DFT results

Al4P3As (space group R3m, No. 160), pressurized to 2 GPa
functional: DFT-PBEsol
remark: without LO-TO splitting
highest phonon wavenumber at q = 0 (without LO–TO splitting): 465 cm⁻¹

NaLi2MoF6 (space group R-3, No. 148), uniaxial strain ∥ [0001]: +1.5%
functional: LC-ωPBE
remark: without LO-TO splitting
highest phonon wavenumber at q = 0 (without LO–TO splitting): 532 cm⁻¹

Ag2CdVTe4 (space group I-42m, No. 121)
functional: SevenNet-0 (machine-learned potential)
remark: without LO-TO splitting
highest phonon wavenumber at q = 0 (without LO–TO splitting): 202 cm⁻¹

Rb2HgTe (space group Fm-3m, No. 225)
functional: DFT-r2SCAN
remark: without LO-TO splitting
highest phonon wavenumber at q = 0 (without LO–TO splitting): 81 cm⁻¹